According to ωB97M-V/SMD//B3LYP-D4 with 12 explicit outer waters plus a DLPNO-CCSD(T) correction found without them, the deprotonation of aqueous [In(C2H8N2)(H2O)4]³⁺ to give [In(C2H8N2)(OH)(H2O)3]²⁺ and H⁺ (ligand, in any protonation state: ethylenediamine) (remark: the same calculation in ωB97M-V/SMD missed its lab check; the method's mean absolute error on like measurements is 1.9 log units) has a negative base-10 logarithm of the acid dissociation constant at 25 °C of 4.0.
At the PBE0-D3(BJ)/SMD//B3LYP-D4 with 12 explicit outer waters level, the aqueous equilibrium [Al(HO2)(H2O)5]²⁺ ⇌ [Al(HO2)(OH)(H2O)4]⁺ + H⁺ (ligand, in any protonation state: peroxide) (remark: the same calculation in ωB97M-V/SMD missed its lab check; the method's mean absolute error on like measurements is 2.2 log units) shows a negative base-10 logarithm of the acid dissociation constant at 25 °C of 5.1.
At the PBE0-D3(BJ)/SMD//B3LYP-D4 with no outer waters and a literature proton hydration energy level, the aqueous equilibrium [MoOF3(OH)(H2O)] ⇌ [MoO2F3(H2O)]⁻ + H⁺ (remark: the same calculation in ωB97M-V/SMD missed its lab check; the method's mean absolute error on like measurements is 4.1 log units) shows a negative base-10 logarithm of the acid dissociation constant at 25 °C of -6.2.
At the ωB97M-V/C-PCM//B3LYP-D4 with no outer waters and a literature proton hydration energy level, the ionization of neutral CdF2(H2O)4 in water yielding the CdF2(OH)(H2O)⁻ anion, H⁺ and 2 H2O (remark: the same calculation in ωB97M-V/SMD missed its lab check) shows a negative base-10 logarithm of the acid dissociation constant at 25 °C of 10.8.
According to r2SCAN-D4/SMD//B3LYP-D4 with 12 explicit outer waters, the aqueous acid–base equilibrium [AlF3(H2O)3] ⇌ [AlF3(OH)(H2O)]⁻ + H⁺ + H2O (remark: the same calculation in ωB97M-V/SMD missed its lab check; the method's mean absolute error on like measurements is 2.6 log units) has a negative base-10 logarithm of the acid dissociation constant at 25 °C of 7.4.
According to r2SCAN-D4/SMD//B3LYP-D4 with no outer waters and a literature proton hydration energy, H⁺ release from aqueous [CaCl(H2O)6]⁺ to form dissolved [CaCl(OH)(H2O)5] (remark: the same calculation in ωB97M-V/SMD missed its lab check; the method's mean absolute error on like measurements is 4.0 log units) has a negative base-10 logarithm of the acid dissociation constant at 25 °C of 14.5.
At the ωB97M-V/C-PCM//B3LYP-D4 with no outer waters and a literature proton hydration energy level, the aqueous equilibrium [VO(C2HO4)(OH)(H2O)2]⁺ ⇌ [VO(C2O4)(OH)(H2O)2] + H⁺ (ligand, in any protonation state: oxalate) (remark: the same calculation in ωB97M-V/SMD missed its lab check) shows a negative base-10 logarithm of the acid dissociation constant at 25 °C of -14.6.
According to ωB97M-V/SMD//B3LYP-D4 with 12 explicit outer waters plus a DLPNO-CCSD(T) correction found without them, the reaction C3H5N2⁺(aq) ⇌ C3H4N2(aq) + H⁺(aq) (ligand, in any protonation state: pyrazole) (remark: the method's mean absolute error on like measurements is 1.0 log units; a structure keeps a stray imaginary mode) has a negative base-10 logarithm of the acid dissociation constant at 25 °C of 1.9.
According to PBE0-D3(BJ)/SMD//B3LYP-D4 with no outer waters and a literature proton hydration energy, the ionization of [NbOF(OH)2(H2O)2] in water to its conjugate base [NbOF(OH)3(H2O)]⁻ and H⁺ (remark: the same calculation in ωB97M-V/SMD missed its lab check; the method's mean absolute error on like measurements is 4.1 log units) has a negative base-10 logarithm of the acid dissociation constant at 25 °C of 6.8.
At the PBE0-D3(BJ)/SMD//B3LYP-D4 with 12 explicit outer waters level, the aqueous equilibrium [Zr(OH)4(H2O)2] ⇌ [Zr(OH)5(H2O)]⁻ + H⁺ (remark: the same calculation in ωB97M-V/SMD missed its lab check; the method's mean absolute error on like measurements is 2.2 log units) shows a negative base-10 logarithm of the acid dissociation constant at 25 °C of 6.7.
According to PBE0-D3(BJ)/SMD//B3LYP-D4 with 12 explicit outer waters, the reaction CH6N⁺(aq) ⇌ CH5N(aq) + H⁺(aq) (ligand, in any protonation state: methylamine) (remark: the method's mean absolute error on like measurements is 1.6 log units) has a negative base-10 logarithm of the acid dissociation constant at 25 °C of 8.9.
At the ωB97M-V/SMD//B3LYP-D4 with 12 explicit outer waters plus a DLPNO-CCSD(T) correction found without them level, the ionization of [HfCl(OH)3(H2O)2] in water to its conjugate base [HfCl(OH)4(H2O)]⁻ and H⁺ (remark: the same calculation in ωB97M-V/SMD missed its lab check; the method's mean absolute error on like measurements is 1.9 log units) shows a negative base-10 logarithm of the acid dissociation constant at 25 °C of 5.9.
According to ωB97M-V/C-PCM//B3LYP-D4 with no outer waters and a literature proton hydration energy, the ionization of [Ir(OH)3(H2O)3] in water to its conjugate base [Ir(OH)4(H2O)2]⁻ and H⁺ (remark: the same calculation in ωB97M-V/SMD missed its lab check) has a negative base-10 logarithm of the acid dissociation constant at 25 °C of 12.2.
At the LC-ωPBE-D3(BJ)/SMD//B3LYP-D4 with no outer waters and a literature proton hydration energy level, the reaction C2H6NO2⁺(aq) ⇌ C2H5NO2(aq) + H⁺(aq) (ligand, in any protonation state: glycinate) (remark: the same calculation in ωB97M-V/SMD missed its lab check; the method's mean absolute error on like measurements is 3.8 log units) shows a negative base-10 logarithm of the acid dissociation constant at 25 °C of 3.7.
At the r2SCAN-D4/SMD//B3LYP-D4 with 12 explicit outer waters level, the aqueous equilibrium [Al(C6H6O7)(H2O)3]⁺ ⇌ [Al(C6H5O7)(H2O)3] + H⁺ (ligand, in any protonation state: citrate) (remark: the same calculation in ωB97M-V/SMD missed its lab check; the method's mean absolute error on like measurements is 2.6 log units) shows a negative base-10 logarithm of the acid dissociation constant at 25 °C of 2.1.
At the ωB97M-V/SMD//B3LYP-D4 with 12 explicit outer waters level, the aqueous equilibrium [CuF3(H2O)3]⁻ ⇌ [CuF3(OH)(H2O)]²⁻ + H2O + H⁺ (remark: this method missed its lab check; the method's mean absolute error on like measurements is 1.6 log units) shows a negative base-10 logarithm of the acid dissociation constant at 25 °C of 9.3 and a ΔG° of reaction at 25 °C of 52.9 kJ/mol.